Formula  Symmetry  Functional  Calculated band gap [eV]
Ba2GeSe4  P21/m, No. 11  DD-r²SCANH  2.99
Cd5MgS5Se  P3m1  DFT-HSE06  2.35